Crystal & Case & Method & Remark & Result \\
\hline
V_O–Se complex near the a-SiO₂/a-InGaZnO₄ interface & distance from interface 1 into the amorphous InGaZnO₄: 1.3 Å & HISS & one site in one model; a metastable level in HSE06; the glass itself may hold the carrier; includes a wider rearrangement of the stack; an unsure charge correction; the same calculation in HSE06 missed its lab check & (+4/+3) charge transition level above the VBM of amorphous InGaZnO₄ 3.17 eV \\
In replacing Hf near the interface of an amorphous HfO₂ layer on amorphous InGaZnO₄ & at a depth of 1.5 Å in amorphous HfO₂ from interface 1, 6-fold coordinated by O & HSE & one site in one model; includes a wider rearrangement of the stack; involves a charge at which the stack's own anions bond to each other; not converged with the cell's size; this method missed its lab check & (+1/-1) charge transition level above the VBM of amorphous InGaZnO₄ 1.72 eV; trap depth below the conduction band of amorphous InGaZnO₄, +1/-1 transition 0.90 eV; (+1/-1) charge transition level above the VBM of amorphous HfO₂ 1.42 eV; trap depth below the conduction band of amorphous HfO₂, +1/-1 transition 4.14 eV \\
missing O atom near the interface of amorphous Al₂O₃ with amorphous InGaZnO₄ & distance from interface 1 into the amorphous Al₂O₃: 2.0 Å & HSE & one site in one model; one charge is only metastable; the defect moves or rebonds away from this site; a lower structure may be missing; this method missed its lab check & (+2/+1) charge transition level above the VBM of amorphous InGaZnO₄ 4.63 eV; (+2/0) charge transition level above the VBM of amorphous InGaZnO₄ 3.50 eV \\